crystal	space group	theory	onset of strong absorption (10 per μm) [eV]	reflectance at 589 nm [%]	refractive index at 589 nm	extinction coefficient at 589 nm	refractive index at 193 nm	extinction coefficient at 193 nm
Tl2InWO3F3	R3	SCAN+rVV10	3.117	15.58	2.304	0.000	2.215	1.509
Ba₃As₂S₈	P-3m1	PBE0-1/3	5.116	13.52	2.163	0.000	2.896	0.845
ZnHg3V4O14	C2	HSE06	3.726	14.92	2.259	0.000	2.358	1.156
Ga₆In₅AlO₁₈	P1	HSEsol	4.712	7.410	1.748	0.000	1.857	0.452